Simulation summary

At the r2SCAN meta-GGA level, an O atom (bonded to 1 In, 1 Ga and 1 Zn at 1.86 to 2.10 Å) in low-density amorphous InGaZnO4 (5.24 g/cm³) (quenched, defect-free, sample ID 5) (remark: such values missed their lab check; a learned potential made the glass) shows a C_Q (e²qQ/h) of ¹⁷O of 5.76 MHz and an electric field gradient asymmetry parameter of 0.49.